When VSiC2 in P3m1 is calculated with SevenNet-0 (machine-learned potential), the enthalpy of formation is 0.00 eV atom⁻¹.
We ran DFT (LDA) on Ni3PdSi4 (nickel palladium silicide) in Pm (remark: doubtful: it includes the strain energy of another functional's geometry) and found that its enthalpy of formation is -0.58 eV atom⁻¹.
When Pb4SeS3 in Pm-3m is calculated with DFT-PBE, the enthalpy of formation is -0.53 eV atom⁻¹.
When Al2In2Sb3N in Cmm2 is calculated with MS2 (remark: doubtful: it includes the strain energy of another functional's geometry), the enthalpy of formation is -0.04 eV atom⁻¹.
We ran DFT (LDA) on Sn3PbSSe2Te in Pmmm and found that its enthalpy of formation is -0.39 eV atom⁻¹.
We ran SCAN on Hf5SnC6 (hafnium tin carbide) in P-62m (remark: doubtful: it includes the strain energy of another functional's geometry) and found that its enthalpy of formation is -0.48 eV atom⁻¹.
We ran PBE+D3(BJ) on W2Se3S in Cm and found that its enthalpy of formation is -0.66 eV atom⁻¹.
We ran PW91 on SnSiO4 in P-421m (remark: doubtful: it includes the strain energy of another functional's geometry) and found that its enthalpy of formation is -2.03 eV atom⁻¹.
We ran MACE-MPA-0 (machine-learned potential) on Sn2SiGe7C10 in C2 and found that its enthalpy of formation is 0.40 eV atom⁻¹.
When the Mn-Cu-Sn compound Mn2CuSn in Ama2 is calculated with PET-OMat-S (machine-learned potential), the enthalpy of formation is 0.10 eV atom⁻¹.
We ran PET-OMat-S+D3(BJ) (machine-learned potential) on a sheet of BiSb3SeTe5 in Cm (1 layer) and found that its enthalpy of formation is -0.09 eV atom⁻¹.
When Li3Al2GaO6 in C2/m is calculated with DFT-PBEsol, the enthalpy of formation is -2.57 eV atom⁻¹.
We ran DFT-PBE on MgCdTi2O6 (magnesium cadmium titanium oxide) in R3 and found that its enthalpy of formation is -2.56 eV atom⁻¹.
When In2Ga3AlSb5As in Cm is calculated with PET-OMat-S (machine-learned potential), the enthalpy of formation is -0.13 eV atom⁻¹.
When CoAgSi4 (cobalt silver silicide) in R-3m is calculated with SevenNet-0 (machine-learned potential) (remark: doubtful: it relaxed to a cell whose proportions differ from the given one's by over 8%), the enthalpy of formation is -0.08 eV atom⁻¹.
When ZnCO3 (R-3c) is measured, the formation enthalpy is -812.78 kJ/mol, or -1.6848 eV/atom (298.15 K). We ran DFT-PBEsol on calcite-type ZnCO3 and found that its enthalpy of formation is -1.50 eV atom⁻¹.
When Ta3Ge2Si4 in C222 is calculated with DFT-PBE, the enthalpy of formation is -0.37 eV atom⁻¹.
We ran SevenNet-l3i5 (machine-learned potential) on BiAuO3 (bismuth gold oxide) in Ama2 and found that its enthalpy of formation is -0.69 eV atom⁻¹.
We ran rev-vdW-DF2 on Hf3SeS5 in P31m and found that its enthalpy of formation is -1.74 eV atom⁻¹.
We ran PET-OMat-S (machine-learned potential) on Mo7RuN8 (molybdenum ruthenium nitride) in P-3m1 and found that its enthalpy of formation is -0.36 eV atom⁻¹.
When CsC8 (phase not stated) is measured, the formation enthalpy is -84.5 kJ/mol (from graphite and excess metal). When CsC8 (cesium carbide) in P6/mmm is calculated with DFT-PBEsol, the enthalpy of formation is -0.10 eV atom⁻¹.
We ran DFT (r2SCAN) on BiSb5Se3Te6 in Cm (remark: doubtful: it includes the strain energy of another functional's geometry) and found that its enthalpy of formation is -0.21 eV atom⁻¹.
We ran PET-OMat-S (machine-learned potential) on a 2D sheet of In3Ga3S2Se4 in Cm (layer number N = 1) (remark: doubtful: it includes the strain energy of another functional's geometry) and found that its enthalpy of formation is -0.54 eV atom⁻¹.
When Pd2NiIr5Si8 (palladium nickel iridium silicide) in Cm is calculated with MACE-MPA-0 (machine-learned potential), the enthalpy of formation is -0.66 eV atom⁻¹.